Calculated properties

Formula	Space group	Case	Method	Remark	Result
surface Si vacancy on Rh/Si-terminated RhSi(101) (MnP structure)	-	outermost atoms shifted to the lowest-energy configuration found without enlarging the as-cut cell	r2SCAN	not checked against measurements; a lower path may exist; uses lower magnetic states in which it wasn't relaxed	hop-rate prefactor across [010] (Vineyard, harmonic approximation) 180 THz; magnitude of the imaginary mode frequency at the saddle point for the hop across [010] 2.4 THz
adatom of hafnium on the D022-ordered Al₃Hf(101) surface terminated by aluminum	-	bulk-terminated, minimum-surface-energy termination	r2SCAN	not checked against measurements; its lowest form is Hf on Al's site plus Al adatom; a lower path may exist; may include the magnetism of the slab's underside; uses lower magnetic states in which it wasn't relaxed	hop-rate prefactor across [010] (Vineyard, harmonic approximation) 3.1 THz; magnitude of the imaginary mode frequency at the saddle point for the hop across [010] 1.9 THz
Al surface vacancy on Al/Sc-terminated L1_2-Al₃Sc(211)	-	bulk-terminated, minimum-surface-energy termination	r2SCAN	not checked against measurements; uses lower magnetic states in which it wasn't relaxed	hTST prefactor for jumps in the [011̄] direction 100 THz; magnitude of the imaginary mode frequency at the saddle point for the hop along [011̄] 2.5 THz
aluminum adatom on the calcium-terminated (100) face of C15-type Al₂Ca	-	bulk-terminated, minimum-surface-energy termination	r2SCAN	not checked against measurements; uses lower magnetic states in which it wasn't relaxed; this ideal face wouldn't be stable in equilibrium	Vineyard attempt frequency (along the faster of two perpendicular surface axes) 22 THz; magnitude of the saddle's imaginary frequency (along the faster of two perpendicular surface axes) 4.0 THz
Ni vacancy on Ni/Si-terminated δ-Ni2Si(001)	-	bulk-terminated, minimum-surface-energy termination	r2SCAN	not checked against measurements; a lower path may exist; a lower form of the defect may exist; this ideal face wouldn't be stable in equilibrium	hop-rate prefactor across [010] (Vineyard, harmonic approximation) 850 THz; magnitude of the imaginary mode frequency at the saddle point for the hop across [010] 3.5 THz
adsorbed Si atom on Pd/Si-terminated Pd₂Si(101̄0) (Fe₂P type)	-	bulk-terminated, minimum-surface-energy termination	r2SCAN	not checked against measurements; the vibrations may not be converged with the k-points; the crystal distorts easily, so it may depend on the cell; may be far off, as the crystal is nearly unstable	hop-rate prefactor across [001] (Vineyard, harmonic approximation) 18 THz
Rh vacancy on Rh-terminated Pnma Rh2Si(100)	-	bulk-terminated, minimum-surface-energy termination	r2SCAN	not checked against measurements; a lower form of the defect may exist	hTST prefactor for jumps in the [010] direction 0.28 THz; magnitude of the imaginary mode frequency at the saddle point for the hop along [010] 0.7 THz
the Si vacancy on Si-terminated C54 TiSi2(111)	-	top atoms shifted to the lowest form found in the cut's own cell, with a the shortest axis and c the longest	r2SCAN	not checked against measurements; its lowest form is 2 × Si vacancy plus Si adatom; a lower path may exist; a lower form of the defect may exist; the path runs obliquely to this direction	hTST prefactor for jumps in the [1̄10] direction 100 THz; magnitude of the imaginary mode frequency at the saddle point for the hop along [1̄10] 3.2 THz
adsorbed Si atom on Ir/Si-terminated IrSi(010) (MnP type)	-	ideal bulk termination	r2SCAN	not checked against measurements; the perfect crystal would probably distort at 0 K; this ideal face wouldn't be stable in equilibrium; the crystal distorts easily, so it may depend on the cell	hop-rate prefactor across [100] (Vineyard, harmonic approximation) 7.4 THz; magnitude of the imaginary mode frequency at the saddle point for the hop across [100] 4.7 THz
Cu adatom on the Al/Cu-terminated (201̄) surface of C2/m CuAl	-	lowest-energy (1×1) reconstruction found, cell with β = 125°	r2SCAN	not checked against measurements; this form of the face wouldn't be stable in equilibrium	hop-rate prefactor across [01̄0] (Vineyard, harmonic approximation) 32 THz; magnitude of the imaginary mode frequency at the saddle point for the hop across [01̄0] 0.8 THz
Al₄Ca	I4/mmm, #139	aluminum–calcium divacancy	r2SCAN	not checked against measurements; a lower path may exist; an unusually small prefactor, for which the harmonic approximation is untested	in-plane attempt frequency ν* (Vineyard), basal plane 0.055 THz
Al vacancy on Al/Nb-terminated D022 Al3Nb(112)	-	ideal bulk termination	r2SCAN	not checked against measurements; its lowest form is Nb vacancy plus Nb on Al's site; uses lower magnetic states in which it wasn't relaxed	hop-rate prefactor across [111̄] (Vineyard, harmonic approximation) 8.4 THz; magnitude of the imaginary mode frequency at the saddle point for the hop across [111̄] 3.7 THz